DFT results

bare Cu(111) surface, HfCl4 adsorbed on a full inhibitor layer of 1-hexyne (bound by BuCCH → C6H9* + ½ H2; 6.1 per nm²), lateral cell area 1.48 nm², under 10 Pa of gas; transition-state theory on r2SCAN+rVV10 (remark: not checked against measurements; with estimated vibrations); log10 of the equilibrium fractional coverage by the intact molecule, ignoring reactions (250 °C): -10.5